When CaMg3GeN4 [#88] is calculated with HSE06, the net moment is 0.00 μB/atom.

We ran r2SCAN+rVV10 on Pt2InTe3 [#164] and found that its net moment is 0.00 μB/atom.